[r2SCAN+rVV10] CeSe2Br2 (space group C2/m): ⟨q_Bader⟩(Ce) = 1.90 e, ⟨q_Bader⟩(Se) = -0.36 e, ⟨q_Bader⟩(Br) = -0.59 e
[r2SCAN+rVV10] C6H4Br2S3 (space group P21/c): ⟨q_Bader⟩(C) = -0.15 e, ⟨q_Bader⟩(H) = 0.07 e, ⟨q_Bader⟩(S) = 0.22 e, ⟨q_Bader⟩(Br) = -0.01 e
[r²SCAN] NiAu2Ga2 (space group P21/m): ⟨q_Bader⟩(Ni) = -0.12 e, ⟨q_Bader⟩(Au) = -0.58 e, ⟨q_Bader⟩(Ga) = 0.63 e
[r2SCAN+rVV10] TaHI6 (space group P-1): ⟨q_Bader⟩(Ta) = 1.89 e, ⟨q_Bader⟩(H) = 0.10 e, ⟨q_Bader⟩(I) = -0.33 e
[r²SCAN] CaMg3Zn3 (space group P21/m): ⟨q_Bader⟩(Ca) = 1.29 e, ⟨q_Bader⟩(Mg) = 0.74 e, ⟨q_Bader⟩(Zn) = -1.15 e
[r²SCAN] CaTi4(PO4)6 (space group R-3): ⟨q_Bader⟩(Ca) = 1.70 e, ⟨q_Bader⟩(Ti) = 2.47 e, ⟨q_Bader⟩(P) = 3.91 e, ⟨q_Bader⟩(O) = -1.46 e
[r2SCAN+rVV10] pyrargyrite Ag3SbS3 (space group R3c): ⟨q_Bader⟩(Ag) = 0.39 e, ⟨q_Bader⟩(Sb) = 1.14 e, ⟨q_Bader⟩(S) = -0.77 e
[r²SCAN] Y2SiO4(CO3) (space group P-1): ⟨q_Bader⟩(Y) = 2.33 e, ⟨q_Bader⟩(Si) = 3.31 e, ⟨q_Bader⟩(C) = 2.40 e, ⟨q_Bader⟩(O) = -1.48 e
[r²SCAN] V2MoRu (space group P4/mmm): ⟨q_Bader⟩(V) = 0.91 e, ⟨q_Bader⟩(Mo) = -0.45 e, ⟨q_Bader⟩(Ru) = -1.36 e
[r²SCAN] NiPd4Ag2 (space group Cmmm): ⟨q_Bader⟩(Ni) = 0.36 e, ⟨q_Bader⟩(Pd) = -0.13 e, ⟨q_Bader⟩(Ag) = 0.08 e
[r²SCAN] Ti4AgBi (space group Cmmm): ⟨q_Bader⟩(Ti) = 0.57 e, ⟨q_Bader⟩(Ag) = -1.09 e, ⟨q_Bader⟩(Bi) = -1.19 e
[r²SCAN] Au2InSb (space group P-6m2): ⟨q_Bader⟩(Au) = -0.59 e, ⟨q_Bader⟩(In) = 0.81 e, ⟨q_Bader⟩(Sb) = 0.37 e